Calculated properties

[rev-vdW-DF2] tetragonal Zn₄Pt₂Rh (space group I4/mmm, #139): mean density of states in a window of roughly ±0.4 eV centred on EF = 0.294 states/eV per atom
[HISS] trigonal PtBa₆Sb₂ (space group P31m, #157), As_Sb center, 1-in-6 replacement: mean density of states in a window of roughly ±0.4 eV centred on EF = 0.673 states/eV per atom
[HSE06] AlV₂C MAX phase, Hf_V center, 1-in-16 replacement: mean density of states in a window of roughly ±0.4 eV centred on EF = 0.392 states/eV per atom
[PBEsol] La3Co7Ga2 (space group C2/m), Hg substituting for Ga, 1 in 6: mean density of states in a window of roughly ±0.4 eV centred on EF = 1.218 states/eV per atom, spin polarisation in the vicinity of the Fermi level = -12.25 %, net μ_spin per cell = 3.913 μB, maximum site-projected spin moment = 0.687 μB
[optB88-vdW] D022 Al₃Nb: mean density of states in a window of roughly ±0.4 eV centred on EF = 0.179 states/eV per atom
[PBEsol] tetragonal GaInCu₁₄ (space group P4/mmm, #123), neutral Ga_Cu center (site 2 of 5), supercell size: 32 atoms: mean density of states in a window of roughly ±0.4 eV centred on EF = 0.302 states/eV per atom
[LDA] Ti3O4 (space group I4/mmm), S substituting for O (4-fold site), 1 in 20: mean density of states in a window of roughly ±0.4 eV centred on EF = 0.424 states/eV per atom
[LDA] orthorhombic SnGe₆ (space group Imm2, #44), Al_Ge center (site 2 of 7), 1-in-24 replacement: mean density of states in a window of roughly ±0.4 eV centred on EF = 0.142 states/eV per atom
[r2SCAN] BaYIn2 (space group P4/mmm), Ca substituting for Ba, 1 in 8: mean density of states in a window of roughly ±0.4 eV centred on EF = 0.604 states/eV per atom
[PBEsol] orthorhombic ZnMg₄Sr (space group Pmma, #51), neutral V_Sr center, supercell size: 48 atoms: mean density of states in a window of roughly ±0.4 eV centred on EF = 0.495 states/eV per atom
[BEEF-vdW] monoclinic Ag₂La₂O₅ (space group C2/m, #12), Hg_Ag center, 1-in-8 replacement: mean density of states in a window of roughly ±0.4 eV centred on EF = 0.188 states/eV per atom
[r2SCAN] rhombohedral Y₈C₃NS₄ (space group R-3m, #166), neutral Yᵢ center, supercell size: 32 atoms: mean density of states in a window of roughly ±0.4 eV centred on EF = 0.210 states/eV per atom
[r2SCAN] CaPdIn (space group P31m): mean density of states in a window of roughly ±0.4 eV centred on EF = 0.470 states/eV per atom
[PBEsol] RhCoP (space group P4/nmm): mean density of states in a window of roughly ±0.4 eV centred on EF = 0.841 states/eV per atom
[PBEsol] rhombohedral WVNb₂C₃ (space group R3m, #160), neutral Va_C center (site 3 of 3), supercell size: 28 atoms: mean density of states in a window of roughly ±0.4 eV centred on EF = 0.596 states/eV per atom
[r2SCAN] tetragonal Mo₂Nb₃ (space group I4/mmm, #139), Fe_Mo center, 1-in-10 replacement: mean density of states in a window of roughly ±0.4 eV centred on EF = 0.696 states/eV per atom